Calculated properties

When the etch step (*Si)2(*SiH)GeF + HF(g) → (*Si)2GeF2 + *SiH2 (HF breaking the Ge-Si dimer bond; Ge in place of the reacting Si atom) on Si(100)-(2×1), with one H on each dimer atom (1.18 nm² cell) is calculated with transition-state theory on rev-vdW-DF2//r2SCAN+rVV10 (remark: r2SCAN+rVV10 missed its lab check on barriers), the log10 of the rate of passing over the activation barrier in s⁻¹ per available site, gas reactant at 1 Torr, 25 °C is -13.4, the log10 of the rate of passing over the activation barrier in s⁻¹ per available site, gas reactant at 1 Torr, 250 °C is -6.3, the log10 of the rate of passing over the activation barrier in s⁻¹ per available site, gas reactant at 1 Torr, 600 °C is -2.4, the log10(k/s⁻¹) from the adsorbed state at 25 °C is -10.2, the log10(k/s⁻¹) from the adsorbed state at 250 °C is -0.4 and the log10(k/s⁻¹) from the adsorbed state at 600 °C is 4.9.
We ran r2SCAN with spin–orbit coupling + Boltzmann transport with a constant mean free path on CaIr<sub>3</sub>Si<sub>7</sub> [No. 167] (r2SCAN structure) (remark: not checked against measurements) and found that its three-axis average of the transverse orbital MR at a field-mean free path product of 100 T nm is 1.9 %, its three-axis average of the transverse orbital MR at a field-mean free path product of 1000 T nm is 46 %, its longitudinal Lorentz-force magnetoresistance Δρ/ρ<sub>0</sub> (three-axis mean, B × mean free path = 100 T nm) is 0.79 % and its longitudinal Lorentz-force magnetoresistance Δρ/ρ<sub>0</sub> (three-axis mean, B × mean free path = 1000 T nm) is 20 %.
When CH3CH(CH3)OH adsorbed on Si/Ti-terminated C54-TiSi2(131) (axes a < b < c) is calculated with rev-vdW-DF2 (remark: this method missed its lab check), the binding energy to the surface (negative if bound) is -1.48 eV and the formation energy E<sub>f</sub> with respect to gaseous CH<sub>4</sub>, H<sub>2</sub>O and H<sub>2</sub> is 0.65 eV.
We ran ωB97M-V without VV10//ωB97X-D3(BJ) on gaseous Cu(allyl) (name: (allyl)copper) and found that its μ is 2.67 D.
We ran ωB97M-V/SMD//B3LYP-D4 on the aqueous cleavage of the Al-O bond of Al(OH)F(H2O)-OAl(OH)2(H2O) (a cluster model of Al2O3) by HF2⁻ (3 further explicit waters, etchant at 1 mol/L, a path on which the metal first binds the new group) (remark: this method missed its lab check; includes the metal's uptake of water; the metal may hold too few waters; forms with a further bridge, which can be much lower, were left out) and found that its product-complex free energy at 25 °C, referenced to the free reactants is -56.5 kJ mol⁻¹.
We ran r2SCAN+rVV10 on Si<sub>0.5</sub>Ge<sub>0.5</sub>(100)-(2×1) with H-capped dimers (one H per dimer atom) and adsorbed CF<sub>3</sub>COOH (coverage 0.82 per nm², intact) (remark: one random arrangement of the alloy; at best metastable, as a reacted form is lower in r2SCAN+rVV10) and found that its nearest nonbonded approach of adsorbate H to surface H is 1.69 Å, its largest C-O bond length change upon adsorption is -0.012 Å, its largest O-H bond length change upon adsorption is 0.011 Å and its largest C-F bond length change upon adsorption is -0.008 Å.
We ran r2SCAN meta-GGA on strontium-doped ZrO<sub>2</sub> in the polar Pca2_1 phase, Sr on 6.25% of cation sites with compensating V_O on 3.12% of O sites ((111) film at -2% biaxial strain, one quasi-random Zr30Sr2O62 cell, single domain, axis 1 the long one and 3 along the polarization as counted from fluorite) (remark: not checked against measurements) and found that its elastic stiffness constant C<sub>44</sub> is 76 GPa, its elastic stiffness constant C<sub>55</sub> is 69 GPa and its elastic stiffness constant C<sub>66</sub> is 89 GPa.
When beta-brass (CuZn) [No. 221] (r2SCAN structure) is calculated with HSE06 hybrid DFT, the ρ₀λ product (constant mean free path approximation) is 7.11 ×10⁻¹⁶ Ω m².
When the first transition state in the aqueous cleavage of the Si-Ge bond of SiH2(GeH3)-GeH3 (a cluster model of SiGe) by water (helped by ethylenediamine) (3 further explicit waters, etchant at 1 mol/L, associative path; at this point: Si-O forms) is calculated with ωB97M-V/SMD//B3LYP-D4, the Wiberg bond order between the central Si and the leaving Ge is 0.99, the net atomic charge of the silicon centre from intrinsic atomic orbitals is 0.36 e, the intrinsic atomic orbital (IAO) charge of the departing germanium is 0.21 e and the Wiberg bond order of the Si–O bond being formed is 0.15.
When the gas-phase dissociative electron attachment e⁻ + Mo(EtCp)2 → Mo(EtCp) + EtCp⁻ is calculated with r2SCAN-D4//ωB97X-D3(BJ) (remark: not checked against measurements), the minimum energy thermochemically required for the reaction at 0 K is 3.60 eV.
When the gas-phase dissociative ionization e⁻ + Fe(OH)(Me-amd) → Fe(OH) + Me-amd⁺ (rearranged) + 2 e⁻ (Me-amd: N,N'-dimethylacetamidinato) is calculated with PBE0-D3(BJ)//ωB97X-D3(BJ) (remark: not checked against measurements; a ground state's spin is unsure), the minimum energy thermochemically required for the reaction at 0 K is 12.14 eV.
We ran transition-state theory on rev-vdW-DF2//r2SCAN+rVV10 on the reaction O-H* + SiH3Me → O-SiH2Me* + H2 (SiH3Me = methylsilane) on a-SiO<sub>2</sub> slab with 4.1 surface OH per nm² (1.45 nm² cell, gas at 10 Pa) (remark: this method missed its lab check on sticking probabilities; one patch of a glass that a learned potential made; the slab has a lower form) and found that its log10 of the net rate per site in s⁻¹ at 150 °C, ignoring competing reactions is -11.1, its log10 of the net rate per site in s⁻¹ at 250 °C, ignoring competing reactions is -8.9, its log10 of the net rate per site in s⁻¹ at 350 °C, ignoring competing reactions is -7.5 and its log10 of the net rate per site in s⁻¹ at 450 °C, ignoring competing reactions is -6.4.
We ran r2SCAN on r2SCAN+rVV10 geometries on a surface Ir atom (bonded to 9 Ir, and to Zr of the adsorbate; 0.1 Å above the adsorbate-free surface's top heavy atom) beside reacted ZrCp(NMe2)3 (split into C9H17N2Zr (on Ir) and C2H6N (on Ir)) on pristine Ir(111) (coverage 0.98 per nm²) (remark: other products may be lower) and found that its initial-state Bader charge of Ir (no core hole) is -0.39 e and its q<sub>Bader</sub>(Ir) with the core hole (hole charge included) is -0.51 e.
We ran r2SCAN-D4//ωB97X-D3(BJ) on the gas-phase dissociative ionization e⁻ + InMe2(SiCl3) → InMe(SiCl3) + CH3⁺ + 2 e⁻ (remark: not checked against measurements) and found that its minimum energy thermochemically required for the reaction at 0 K is 12.54 eV.
We ran harmonic transition-state theory on RPBE//rev-vdW-DF2 on scission of surface-bound N<sub>2</sub> to 2 surface-bound N atoms on the Al/Sc termination of Al<sub>3</sub>Sc(111) (remark: the reactant is unbound in this method, so this means little) and found that its log10 k<sub>fwd</sub> (s⁻¹) at 200 °C is 10.3, its log10 k<sub>fwd</sub> (s⁻¹) at 300 °C is 10.8 and its log10 k<sub>fwd</sub> (s⁻¹) at 400 °C is 11.2.
We ran PBEsol on r2SCAN geometries on substitutional tungsten on an iridium site in a-Ir<sub>45</sub>Ta<sub>55</sub> (mean over sites) (remark: the same calculation in r2SCAN missed its lab check; a learned potential made the glass; only 2 sites gave a value; sites were chosen for an easy hop of the host's atom) and found that its relative activation energy for vacancy hopping vs Ir (barrier difference less binding) is 0.07 eV.
We ran DFT (PBEsol) on N at the Σ5 (210)[001] symmetric tilt grain boundary in bcc W (one solute atom per 0.90 nm²) (remark: only its sign in r2SCAN was checked against measurements) and found that its Rice-Wang embrittlement energy per solute atom, signed negative for embrittlers and positive for cohesion enhancers, solute not redistributed after cleavage is -0.74 eV.
When the aqueous cleavage of the Si-N bond of SiF2-NH in the ring SiF2NH(SiH2NH)2 (a cluster model of silicon nitride) by HF2⁻ (3 further explicit waters, etchant at 1 mol/L, associative path) is calculated with ωB97M-V/C-PCM//B3LYP-D4 (remark: this method missed its lab check), the ΔG<sub>RC</sub> relative to isolated reactants (T = 25 °C) is 31.4 kJ mol⁻¹, the activation free energy ΔG‡ from the isolated reactants to TS1 at 25 °C (H transfer with formation of the Si-F bond) is 48.0 kJ mol⁻¹, the free energy of intermediate 1 (adduct) at 25 °C with respect to the separated reactants is 20.3 kJ mol⁻¹, the relative Gibbs energy of TS2 (Si-O formation and H transfer, 25 °C, separated reactants = 0) is 62.0 kJ mol⁻¹, the relative Gibbs energy of the adduct INT2 (25 °C, separated reactants as zero) is -1.6 kJ mol⁻¹ and the free energy of the third transition state (Si-N bond breaking with hydrogen transfer) with respect to the isolated reactants at 25 °C is 9.5 kJ mol⁻¹.
When gaseous doublet CoH2Cl2 is calculated with ωB97X-D3(BJ) (remark: a species has a lower, rearranged form; a species is a high-lying doublet, not what would really form), the dipole moment μ is 0.23 D.
We ran HSE06 on r2SCAN geometries on an O atom (bonded to 3 In and 1 Zn; 3.39 Å from the defect) at an O vacancy (charge 0; the missing O was bonded to 2 In and 1 Ga; nearest metals In at 1.7 Å, In at 1.8 Å, Ga at 2.4 Å, Ga at 3.5 Å and In at 3.7 Å) in amorphous phase of InGaZnO<sub>4</sub> (270 K/ps quench) (remark: such values missed their lab check; a learned potential made the glass; includes a lasting rearrangement of the glass) and found that its ¹⁷O C_Q is 1.39 MHz.
We ran HSE06 + Boltzmann transport with a constant mean free path on CoSn-type NiIn (r2SCAN structure) (remark: not checked against measurements) and found that its three-axis average of the transverse orbital MR at a field-mean free path product of 100 T nm is 0.84 %, its three-axis average of the transverse orbital MR at a field-mean free path product of 1000 T nm is 22 %, its longitudinal Lorentz-force magnetoresistance Δρ/ρ<sub>0</sub> (three-axis mean, B × mean free path = 100 T nm) is 0.42 % and its longitudinal Lorentz-force magnetoresistance Δρ/ρ<sub>0</sub> (three-axis mean, B × mean free path = 1000 T nm) is 11 %.
We ran transition-state theory on r2SCAN+rVV10 on HfCl4 adsorbed on a full inhibitor layer of pivalic acid (bound by tBuCOOH + NH2* → C5H9O2* + NH3; 3.4 per nm²), less one molecule per cell, on a-Si<sub>3</sub>N<sub>4</sub> with 4.3 NH<sub>2</sub>/nm² and 4.3 NH/nm² (1.16 nm² cell) (remark: not checked against measurements; one patch of a glass that a learned potential made; the slab has a lower form; with estimated vibrations) and found that its Arrhenius activation energy for molecular desorption (250 °C) is 1.39 eV, its log10 of the pre-exponential for desorption of the adsorbed molecule without reaction, in s⁻¹, at 250 °C is 18.8, its log10 of the rate coefficient for molecular desorption in s⁻¹ at 150 °C is 2.2, its log10 of the rate coefficient for molecular desorption in s⁻¹ at 250 °C is 5.4 and its log10 of the rate coefficient for molecular desorption in s⁻¹ at 350 °C is 7.6.
When the reaction Si-H + HCl → Si-Cl + H2 of one molecule with one Si-H bond in amorphous hydrogenated silicon carbonitride (a-SiCN:H) containing 39 at.% hydrogen (Si<sub>36</sub>N<sub>22</sub>C<sub>28</sub>H<sub>54</sub> model) (lowest found in a search over such bonds) is calculated with rev-vdW-DF2 on r2SCAN+rVV10 geometries (remark: the same calculation in r2SCAN+rVV10 missed its lab check on reaction energies; the glass is a bond-switching model), the reaction energy ΔE (from the isolated molecule and bare glass, byproduct released as gas, negative if favorable) is -1.19 eV.
We ran r2SCAN+rVV10 on the band of the symmetric C-H stretch of CH3 bonded to O (one mode per cell) at the reacting site before the step OMe* + H* → MeOH (earlier: MeOH dissociates at a bond to H) on bare Ru(0001) surface (1.0 nm² cell) (remark: not checked against measurements) and found that its integrated IR absorption intensity per cell, polarised along the surface normal is 12 km/mol.